(101)-oriented α-cristobalite SiO2 with 4.9 single surface silanol groups per square nanometer, etch step (*O)SiF3 + CH3F(g) → *OCH3 + SiF4(g) (CH3F breaking the last Si-O back bond; once the site has reacted with 2 HF), cell area 1.63 nm² / rev-vdW-DF2//r2SCAN+rVV10 (remark: r2SCAN+rVV10 missed its lab check on barriers; a higher saddle may lie on the way; the saddle covers only a later part of the step) / activation energy Ea with respect to the adsorbed reactant state: 2.49 eV / relative TS energy (separated reactants = 0): 2.15 eV
H/O/TiN(111) with a full O layer on the next-layer N sites and an H:O ratio of 1:3, H sitting on O, reaction Ru(chd)(CO)3 → Ru(chd)(CO)2* + CO (Ru(chd)(CO)3 = tricarbonyl(1,3-cyclohexadiene)ruthenium), surface cell area 0.93 nm² / optB88-vdW//r2SCAN+rVV10 (remark: r2SCAN+rVV10 missed its lab check on barriers) / reaction barrier from the adsorbed state: 1.57 eV / ETS − E(separated reactants): 0.61 eV
Cu2O(100) with 5.6 bridging OH per nm² (a model of copper's native oxide), reaction [C2H5O]* + MoCl5 → Cl* + [C2H5O]MoCl4 at a full inhibitor layer of ethanol (bound by EtOH + OH* → C2H5O* + H2O; 5.6 per nm²), 1.43 nm² cell / r2SCAN+rVV10 (remark: not checked against measurements; from a constrained structure, not a true saddle; the adsorbed precursor is ionized, so this holds only at about one per cell) / reaction barrier from the adsorbed state: 0.57 eV
(0001) surface of β-Si3N4 with 6.0 OH and 6.0 NH groups per square nanometre, reaction N-H* + Ru(EtCp)(NC4H4) → N-Ru(EtCp)* + pyrrole (Ru(EtCp)(NC4H4) = (ethylcyclopentadienyl)(pyrrolyl)ruthenium), surface cell area 1.50 nm² / rev-vdW-DF2//r2SCAN+rVV10 (remark: r2SCAN+rVV10 missed its lab check on barriers; a higher saddle may lie on the way; other bonds change too; the saddle may be that of another motion; the slab has a lower form) / reaction barrier from the adsorbed state: 1.51 eV / ETS − E(separated reactants): 0.53 eV
β-ZrF4(-111) slab, ligand transfer F* + HCl → Cl* + HF, which hands Cl to a top Zr atom (originally bonded to 6 F), 1.80 nm² supercell / ωB97M-V//r2SCAN+rVV10 (remark: r2SCAN+rVV10 missed its lab check on barriers) / energy barrier from the adsorbed state: 0.70 eV / transition-state energy vs. reactants at infinite separation: 0.31 eV / reverse activation barrier relative to the adsorbed products: 0.17 eV / maximum energy climb along the path through desorption, from any state to a later one: 0.70 eV
hydroxylated monoclinic HfO2(-111) with 2.3 terminal and 2.3 bridging OH/nm², reaction O-H* + MoOCl4 → O-MoOCl3* + HCl (first ligand exchange), 1.31 nm² supercell / HSE06-D3(BJ)//r2SCAN+rVV10 (remark: r2SCAN+rVV10 missed its lab check on barriers; a lower path may exist) / energy barrier measured from the adsorbed state: 0.67 eV / saddle-point energy relative to the separated reactants: -1.19 eV / Ea,rev (from adsorbed products): 1.18 eV
Cl-covered Si0.5Ge0.5(100)-(2×1) in which both atoms of every dimer carry one Cl each, reaction B2H6 → B2H5* + H*, surface cell area 1.22 nm² / HSE06-D3(BJ)//r2SCAN+rVV10 (remark: r2SCAN+rVV10 missed its lab check on barriers; a lower path may exist; one random arrangement of the alloy) / reaction barrier from the adsorbed state: 1.98 eV / ETS − E(separated reactants): 1.77 eV
hydroxylated m-ZrO2(-111) surface (4.5 bridging OH/nm²), reaction O-H* + Hf(NEtMe)4 → O-Hf(NEtMe)3* + HNEtMe (Hf(NEtMe)4 = tetrakis(ethylmethylamido)hafnium), surface cell area 1.33 nm² / optB88-vdW//r2SCAN+rVV10 (remark: r2SCAN+rVV10 missed its lab check on barriers; includes a rearrangement of the surface) / reaction barrier from the adsorbed state: 0.30 eV
bare (0001) surface of α-Al2O3, etch step *OH + *OH → *O + H2O(g) (H2O forming from OH and a neighbouring OH; once the site has reacted with 2 HBr), cell area 1.37 nm² / rev-vdW-DF2//r2SCAN+rVV10 (remark: not checked against measurements; the initial surface may have a lower form) / reaction barrier height: 1.40 eV / overall activation barrier including desorption (largest uphill energy difference from any state to a later one): 2.58 eV
Si(001)-(2×1):H surface with SB steps of the rebonded type, bare only at the reaction site, reaction SiH3CH3(g) → SiH2CH3* + H* (dissociative adsorption) at the two atoms of the upper terrace's last dimer (bare Si and bare Si), 4.73 nm² supercell / HSE06-D3(BJ)//r2SCAN+rVV10 with a CCSD(T) cluster correction (remark: r2SCAN+rVV10 missed its lab check on barriers) / energy barrier measured from the adsorbed state: 0.25 eV / saddle-point energy relative to the separated reactants: 0.05 eV / Ea,rev: 2.27 eV / effective energy barrier (largest climb from any state to any later state on the path): 0.25 eV
a-SiOₓ (x = 1.75, Si40O70 model), reaction Si-Si + H2O → Si-OH + H-Si of one molecule with one Si-Si bond, at the bond with the lowest-energy activated complex found / rev-vdW-DF2 on r2SCAN+rVV10 geometries (remark: barely checked against measurements; the glass is a bond-switching model; probably about 0.2 eV too low, to judge by coupled cluster on molecules) / energy barrier relative to the most stable pre-reaction complex at the bond: 1.99 eV
clean (110) facet of Mo, reaction Mo(PhEt)2 → Mo(PhEt)* + PhEt* (Mo(PhEt)2 = bis(ethylbenzene)molybdenum) at a full inhibitor layer of bis(dimethylamino)dimethylsilane (bound by SiMe2(NMe2)2 → SiC6H17N2* + ½ H2; 2.0 per nm²), surface cell area 1.54 nm² / r2SCAN+rVV10 (remark: not checked against measurements; a higher saddle may lie on the way; from a constrained structure, not a true saddle; the inhibitors move aside, over an unknown barrier) / reaction barrier from the adsorbed state: 3.82 eV
H-covered 4H-SiC(000-1) with bilayer steps, apart from the reacting sites, reaction CH3* + H* → CH2* + H2(g) (elimination from an adsorbed fragment; the group's H leaves with the other site's H, and its C atom bonds to that site) at two neighbouring atoms of a step's edge (Si-CH3 and Si-H), 2.62 nm² supercell / RPBE//r2SCAN+rVV10 (remark: not checked against measurements) / forward activation energy: 3.78 eV / Ea,rev (from adsorbed products): 1.44 eV
bare W(110), reaction SiH3(NiPr2) → SiH3* + NiPr2* (SiH3(NiPr2) = (diisopropylamino)silane), 1.13 nm² cell / rev-vdW-DF2//r2SCAN+rVV10 (remark: r2SCAN+rVV10 missed its lab check on barriers) / reaction barrier from the adsorbed state: 0.55 eV / ETS − E(separated reactants): -2.61 eV
(111)-oriented copper with a clean surface, etch step CCl4(g) → CCl3 (on 3 Cu) + Cl (on 3 Cu), where the CCl3 is held only through its Cl, with no bond from its C to the surface (CCl4 breaking its C-Cl bond), 0.88 nm² supercell / rev-vdW-DF2//r2SCAN+rVV10 (remark: not checked against measurements) / energy barrier from the adsorbed state: 0.09 eV / transition-state energy vs. reactants at infinite separation: -0.26 eV / overall activation barrier (maximum energy increase from any state to a subsequent one): 0.09 eV
H-terminated Ge(110), reaction SiCl2(g) + H* → SiHCl2* (insertion in a surface bond) at a surface Ge atom, 1.36 nm² supercell / r2SCAN+rVV10 (remark: not checked against measurements) / energy barrier measured from the adsorbed state: 0.66 eV / saddle-point energy relative to the separated reactants: 0.02 eV / Ea,rev: 2.12 eV
amorphous TiO2 (4.1 OH/nm²) after the reaction O-H* + Ru(PhEt)(Et-chd) → O-Ru(PhEt)(Et-chd·H)*, reaction Ru(PhEt)(Et-chd·H)* + H2 → Ru(Et-chd·H)(H2)* + PhEt (with the co-reactant's H-H bond parted), surface cell area 1.46 nm² / optB88-vdW//r2SCAN+rVV10 (remark: not checked against measurements; a lower path may exist; from a constrained structure, not a true saddle; one patch of a glass that a learned potential made; the precursor's own reaction is doubtful) / reaction barrier from the adsorbed state: 0.54 eV / ETS − E(separated reactants): 0.41 eV
trigonally bonded (sp²) a-BN, reaction B-N + NH3 → B-NH2 + H-N of one molecule with one B-N bond, at one 1.51 Å bond selected for low transition-state and product energies, attacked B coordinated by 3 N, leaving N by 3 B, B–N–B angles of 105° and 135° to the breaking bond / r2SCAN+rVV10 (remark: barely checked against measurements; the glass is a bond-switching model; probably about 0.2 eV too low, to judge by coupled cluster on molecules; the highest of 2 saddles; the molecule is no longer intact at the start) / energy barrier relative to the most stable pre-reaction complex at the bond: 0.62 eV
InF3 (01-12), ligand transfer F* + AlCl(CH3)2 → Cl* + AlF(CH3)2, which hands Cl to a top In atom (originally bonded to 6 F), 1.17 nm² supercell / rev-vdW-DF2//r2SCAN+rVV10 (remark: r2SCAN+rVV10 missed its lab check on barriers; a higher saddle may lie on the way; a lower path may exist; the barrier may be largely the molecule's release from another site; the saddle may be that of another motion) / energy barrier from the adsorbed state: 0.94 eV / transition-state energy vs. reactants at infinite separation: -0.98 eV
phosphosilicate glass with one P to eight Si (modelled as Si32P4O74), reaction Si-O + NH3 → Si-NH2 + H-O of one molecule with one Si-O bond, at the bond with the lowest transition state found / r2SCAN+rVV10 (remark: barely checked against measurements; the glass is a bond-switching model; probably about 0.2 eV too low, to judge by coupled cluster on molecules; a higher saddle may lie on the way) / energy barrier relative to the most stable pre-reaction complex at the bond: 1.08 eV
BPSG with an atomic ratio B:P:Si = 3:2:14 (modeled as Si28B6P4O75), reaction P-O + NH3 → P-NH2 + H-O of one molecule with one P-O bond, r(P–O) = 1.56 Å, θ(P–O–B) = 110°, one bond selected for low ETS, attacked P CN = 4 (O), leaving O CN = 1 (B) + 1 (P) / r2SCAN on r2SCAN+rVV10 geometries (remark: barely checked against measurements; the glass is a bond-switching model; other bonds change too; probably about 0.2 eV too low, to judge by coupled cluster on molecules; the highest of 2 saddles) / energy barrier relative to the most stable pre-reaction complex at the bond: 1.23 eV
clean (110) surface of RuAl, etch step ClF3(g) → Cl (on 1 Al and 2 Ru) + F (on 1 Al and 2 Ru) + F (on 1 Ru) + F (on 2 Al) (ClF3 breaking its Cl-F bond), 1.00 nm² supercell / r2SCAN+rVV10 (remark: not checked against measurements; no saddle was found; r2SCAN+rVV10's magnetism here may be an artefact) / ETS − EIS: 0.00 eV